First-principles data

PtSi, (110) film, about 8 Å thick, with Ge for the outermost Si
functional: hybrid DFT (HSE06)
calculated Eg: 0.0 eV

CuO4W(001) slab in P21/c, slab thickness = 7.9 Å
functional: DFT-PBEsol
remark: not the ground state
calculated Eg: 0.0 eV
measured: bulk CuO4W (P-1): band gap = 2.25 eV

CoNi2RuSi8 in Fmmm, Zn at the Ni position, 1 out of 4
functional: r²SCAN-L
electronic density of states near the Fermi level (within about 0.4 eV): 0.247 states/eV per atom

SbS2 in C2/m, Te substituting for S (site 1 of 4), 4.17% Te
functional: rVV10
calculated largest gap near EF: 0.909 eV
calculated HOMO-LUMO gap: 0.909 eV